First-principles data

With ωB97M-V//ωB97X-D3(BJ), we obtain for gaseous InH2(NMe3) (name: dihydrido(trimethylamine)indium) a change in the cation's energy on relaxing from the neutral's geometry of -1.00 eV and a change in the anion's energy on relaxing from the neutral's geometry of -0.51 eV. Calculations on the reaction MoF5* → MoF4* + F* on Mo(110) precovered with 23.2 B per nm² (1.12 nm² cell) with rev-vdW-DF2 (remark: this method puts whole depositions too far uphill; a ligand has nearly left the adsorbed molecule; an adsorbed state may be short-lived) yield a reaction energy (each species adsorbed separately) of -1.30 eV. Calculations on a Zr atom (bonded to 4 N, and to Ru of the surface) of intact adsorbed Zr(NMe2)4 on bare (0001)-oriented ruthenium surface (coverage 0.99 per nm²) with RPBE ΔSCF on r2SCAN+rVV10 geometries (remark: not checked against measurements; less sure for a transition metal in a compound) yield a core-level Zr 3d5/2 binding-energy shift (relative to Zr bonded to 4 N in gaseous Zr(NMe2)4, after adding the adsorbate-free surface's work function) of -0.38 eV. Calculations on the dissociation of Rh(CH3C(CH2)CH3)(PF3)2* into Rh(PF3)2* and CH3C(CH2)CH3* on Al/Rh-terminated RhAl(110) with harmonic transition-state theory on rev-vdW-DF2 (remark: this method missed its lab check on barriers; no saddle was found on the path) yield a log10 of the backward rate constant in s⁻¹ (300 °C, per site at unit coverages) of 9.1.